* P-6m2 MoP(10-11) on F-43m GaSb(110): r²SCAN+rVV10 with HSE06 band edges (remark: this method failed a lab check: a barrier's change between two metals on one substrate) electron Schottky barrier 0.363 eV, hole Schottky barrier 0.251 eV
* WSTe on GeBi2Te4: HSE06 with r²SCAN's spin-orbit shift (remark: unreliable, as it has next to no gap) theoretical energy gap of WSTe 1.65 eV
* columbite MgNb₂O₆ (110) on Ruddlesden-Popper Ba₂ZrS₄ (001): r²SCAN+rVV10 W_sep 0.992 J/m^2, shortest nearest-neighbor distance across the interface 2.39 Å, interface dipole 1.46 eV
* Ru (0001) on a Ta₂O₅ (110) substrate: r²SCAN+rVV10 film–substrate separation 2.11 Å
* Pm-3m CsPbF3(110) on Fd-3m Si(110): r²SCAN+rVV10 W_sep 1.02 J/m^2, shortest nearest-neighbor distance across the interface 1.67 Å, interface dipole -1.53 eV
* P63/mmc Nd(0001) on P-3m1 HfS2(0001): r²SCAN+rVV10 with HSE06 band edges (remark: this method failed a lab check: a barrier's change between two metals on one substrate; 4f levels left out) electron Schottky barrier 0.202 eV, hole Schottky barrier 1.64 eV
* cubic LaMg (110) on tetragonal CuBSe₂ (101): r²SCAN+rVV10 shortest nearest-neighbor distance across the interface 2.55 Å, interface dipole -0.752 eV
* F-43m ZnSe(110) on Fm-3m Na2Se(110): r²SCAN+rVV10 W_sep 0.479 J/m^2, shortest nearest-neighbor distance across the interface 2.48 Å, interface dipole 1.54 eV
* zincblende Ge₀.₅Si₀.₅ [F4̄3m]: r²SCAN+rVV10 magnetization M 0.00 μB/atom
* Y₂Zn₂Te (yttrium zinc telluride) [P6̄m2]: r²SCAN work of adhesion at the interface with Mg(0001) calculated with the r2SCAN functional 1.30 J/m^2, r2SCAN wetting ratio with Mg(0001) 1.061
* B2 TiTc (100) on cubic ScPt₃ (100): r²SCAN+rVV10 W_sep 4.12 J/m^2, shortest nearest-neighbor distance across the interface 2.50 Å, contact potential difference Φ(TiTc) − Φ(ScPt₃) -1.16 eV
* fcc Au (111) on rhombohedral YOF (0001): r²SCAN+rVV10 shortest nearest-neighbor distance across the interface 2.79 Å, interface dipole 0.558 eV
* Sn/InGaAs₂ (110) metal-semiconductor junction: r²SCAN with HSE06 band edges (remark: this method failed a lab check: a barrier's change between two contacts on one III–V crystal; this method failed a lab check: a barrier's change between two nitrides or other such compounds on Si or Ge) electron Schottky barrier -0.106 eV, hole Schottky barrier 0.625 eV
* rhombohedral BiAlO₃ (112̄0)/cubic Si (110) heterostructure: r²SCAN+rVV10 with HSE06 band edges valence band offset Ev(BiAlO₃) − Ev(Si) -2.79 eV, conduction band offset Ec(BiAlO₃) − Ec(Si) -0.225 eV
* Re (0001) contact to 1L-Bi₂Te₃: r²SCAN+rVV10 work of separation without relaxation 1.70 J/m^2, vertical separation dz at the interface 2.41 Å, contact work function 4.88 eV, shift of the vacuum level caused by the 2D overlayer -0.506 eV
* Y in contact with a-Al₂O₃: r²SCAN with HSE06 band edges (remark: a learned potential made the glass; doubtful) hole Schottky barrier 4.89 eV
* TiSi₂ (001) (Fddd) on monoclinic Ni₃Sn₄ (001): r²SCAN+rVV10 W_sep 2.57 J/m^2, shortest nearest-neighbor distance across the interface 2.30 Å, contact potential difference Φ(TiSi₂) − Φ(Ni₃Sn₄) -0.683 eV
* tetragonal MoO₂ (100) on PbFCl-type CaHBr (001): r²SCAN+rVV10 shortest nearest-neighbor distance across the interface 3.13 Å, interface dipole 0.0156 eV
* Cu(111) on Nb2O5(110) (B-type pentoxide structure): r²SCAN+rVV10 film–substrate separation 1.94 Å
* C2 Ni5Ge3(100) on C2/c Y2SiO5(10-1): r²SCAN+rVV10 shortest nearest-neighbor distance across the interface 1.89 Å, interface dipole 0.560 eV
* bilayer TiOBr: r²SCAN+rVV10 work of separation W_sep 0.238 J/m^2, shear stiffness per unit area 16.6 GPa/nm, van der Waals gap (nucleus to nucleus) 2.90 Å
* cubic CaS (100) on monoclinic Sb₂AsS₂ (201̄): r²SCAN+rVV10 W_sep 0.398 J/m^2, shortest nearest-neighbor distance across the interface 3.11 Å, interface dipole -0.473 eV
* fcc Au (111) on rhombohedral Al₂O₃ (011̄2): r²SCAN+rVV10 shortest nearest-neighbor distance across the interface 2.42 Å, interface dipole 0.751 eV
* Co (0001) on a Li₂O (110) substrate: r²SCAN+rVV10 (remark: this method failed a lab check: a work of adhesion's change between two substrates) W_sep 1.21 J/m^2, work of adhesion (capped at twice the metal surface energy) 1.21 J/m^2, angle of contact 122 deg